crystal & case & functional & remark & ⁶⁷Zn NMR quadrupolar coupling parameter C_Q [MHz] \\
\hline
low-density non-crystalline InGaZnO$_4$ (mass density 4.75 g/cm³) & Zn atom (bonded to 4 O; 3.41 Å from the defect) at an O vacancy holding two H (charge 0; as two H on metals; the missing O was bonded to 1 In and 3 Zn; nearest metals Zn at 1.8 Å, In at 1.9 Å, Zn at 2.0 Å, Zn at 3.2 Å and Zn at 3.2 Å) & LAK on r2SCAN geometries & such values missed their lab check; a learned potential made the glass; includes a lasting rearrangement of the glass & 27.5 \\